Calculated properties

An isolated sheet of Janus SnSSe (P3m1) (thickness of 2 layers) was studied in PBE+D3(BJ) (remark: doubtful), where its IP equals 5.8 eV.
Within AM05, Ge substituting for As in Li2Mg3As2S (P4/mmm) (1 in 8) is found to have a D(E) averaged from about 0.4 eV below to about 0.4 eV above E_F of 0.217 states/eV per atom.
Within DFT-PBE, the (110) facet of thortveitite-type Mg₂As₂O₇ (C2/m) (10.3 Å thick film) (remark: doubtful: the cells may differ in a second way, such as a distortion that only some of them made, so their differences needn't come from the stated change) is found to have an IP of 7.6 eV.
Within DFT-PBEsol, the (110) facet of Al1 Ga1 Ir1 Ru1 (P4mm) (4.2 Å thick film) is found to have a D(E) averaged from about 0.2 eV below to about 0.2 eV above E_F of 1.098 states/eV per atom.
A sheet of 3R-MoSSe (R3m) (4 layers) was studied in PET-OMAD-S+D3(BJ) (machine-learned potential), where its cleaving energy equals 0.9 J m-2.
The (100) surface of AlTaO4 (I-4m2) (5.7 Å film) was studied in DFT (LDA), where its electron affinity χ equals 4.6 eV.
Within DFT-PBEsol, the (100) facet of trirutile FeTa₂O₆ (7.2 Å thick film) is found to have a maximum local spin moment of 3.510 μB.
Within DFT-PBEsol, a sheet of WTe2 is found to have an electron affinity χ of 3.5 eV.
La1 Lu3 O14 Zr4 (R3̄m) was studied in DFT-PBEsol, where its formation energy equals -3.5 eV per atom.
Within mBJ, ordered Ge₀.₂Si₀.₈C (P3m1) is found to have a theoretical max. energy gap near E_F of 2.311 eV and a theoretical energy gap between occupied and unoccupied states of 2.311 eV.
Within MS2, Al substituting for Cu in CuCr2Se4 (I41/amd) (1 in 4) is found to have a D(E) averaged from about 0.4 eV below to about 0.4 eV above E_F of 0.214 states/eV per atom, a spin polarization near the Fermi level of 54.65 %, a total spin magnetic moment of the cell of 22.41 μB and a maximum local spin moment of 2.916 μB.
An isolated sheet of ordered In₀.₅Ga₀.₅Se (Cm) (thickness of 2 layers) was studied in HSE06@PBE, where its theoretical E_gap equals 1.9 eV.
The (110) facet of In1 Li1 O1 (P4/mmm) (4.3 Å thick film) was studied in DFT-PBEsol (remark: doubtful: it includes the strain energy of another functional's geometry), where its surface formation energy equals 0.6 J m-2.
An isolated sheet of B2 C1 Te1 (P3m1) (1 ML) was studied in rev-vdW-DF2 (remark: doubtful), where its cleaving energy equals 0.5 J m-2.
An isolated sheet of CdI2-type PtO₂ (thickness of 2 layers) was studied in r2SCAN+D3(BJ), where its IP equals 7.3 eV.
Within rev-vdW-DF2, a substitutional B impurity (site 1 of 2) in hexagonal graphite (C) (1 of 36 replaced) (remark: doubtful) is found to have a substitutional energy of 1.0 eV.
Within SCAN, Ag2Ti3TeP6O24 (R3) is found to have a hole effective mass (harmonic mean over directions) of 3.958 m_e.
Within PBE+D4, the (112̄0) facet of Ba1 Mg2 P2 (P3̄m1) (8.8 Å thick film) is found to have a theoretical E_g^dir of 1.488 eV.
Measurements on As2S3 (amorphous, glass) find a band gap of 2.5 eV. As2S3 (P-1) was studied in HSE06@PBE, where its theoretical E_gap equals 2.4 eV.
Within DFT-PBEsol, the (100) facet of Ca2 Mg1 Pb2 Sr1 (Pmn2₁) (7.6 Å thick film) (remark: doubtful: it includes the strain energy of another functional's geometry) is found to have a surface formation energy of 0.7 J m-2.
Within vdW-DF-C09, the (0001) facet of hcp Ni (P6₃/mmc) (12.1 Å thick film) is found to have a total magnetic moment per atom of 0.6 μB/atom.
Within r2SCAN+D3(BJ), a neutral O monovacancy (next to 2 Hf and 1 V) in Hf2 O8 Ti1 V1 (P1) (relative to the pure elements, supercell of 36 atoms) (remark: doubtful: it includes the strain energy of another functional's geometry) is found to have a formation energy of 5.9 eV.
A neutral Te monovacancy in ordered In₀.₅Ga₀.₅Se₀.₇₅Te₀.₂₅ (P3m1) ((0001) biaxial strain ε = -3% (indexed on the ordered crystal's axes), 32 atoms per cell, elemental reference states) was studied in DFT (LDA) (remark: doubtful: it includes the strain energy of another functional's geometry), where its formation energy equals 0.7 eV.
Neutral interstitial O in cuprite Cu₂O (calculated in a cell of 24 atoms) was studied in DFT-PBE (remark: doubtful: the moment doesn't fit the electron count, so bands are partly filled on this k-mesh), where its total spin magnetic moment of the cell equals 1.74 μB and its maximum local spin moment equals 0.349 μB.